{"compound": "Rh(100) with adsorbed cyclo-CCCH₂CHCCHCHCH", "method": "optB88-vdW//rev-vdW-DF2", "remark": "the same calculation in rev-vdW-DF2 missed its lab check", "formation energy (against CH4(g) and H2(g)) [eV]": 7.62}
{"compound": "adsorbed CCHCHCHCHC on Ir(100)", "method": "r²SCAN+rVV10//rev-vdW-DF2", "remark": "the same calculation in rev-vdW-DF2 missed its lab check", "formation energy (against CH4(g) and H2(g)) [eV]": 5.74}
{"compound": "H adatom on the Ru(0001) surface with an initial H areal density of 11.8 nm⁻²", "system": "1.02 nm² cell", "method": "optB88-vdW//rev-vdW-DF2", "remark": "the same calculation in rev-vdW-DF2 missed its lab check on clean surfaces", "formation energy (against H2(g)) [eV]": -0.46, "change in adsorption energy from the clean surface (positive if weaker) [eV]": 0.10}